With CCSD(T)//ωB97X-D3(BJ), we obtain for the gas-phase EI fragmentation pathway SiH2(OSiH3) + e⁻ → SiH(OSiH3) + H⁺ + 2e⁻ (remark: not checked against measurements) a thermochemical threshold Eth(0 K) of 16.01 eV.